Formula; System; Functional; Remark; Harmonic wavenumber (intensity-weighted mean) [cm-1]
α-cristobalite SiO₂(101) surface with 4.9 single silanol groups per nm²; "band of the bend of OH bonded to Si (mixed with the Si-O stretch of OH bonded to Si; motion of the slab's own bonds; the higher in wavenumber of 2 such; 4 modes per cell) at the reacting site before the step O-SiMe3* + Al2Me6 → O-Al2Me5* + SiMe4 (earlier: SiMe3(NMe2) binds at O-H and loses NMe2 as HNMe2), computational cell 1.6 nm² in area"; rev-vdW-DF2; such values missed their lab check in r2SCAN+rVV10; 976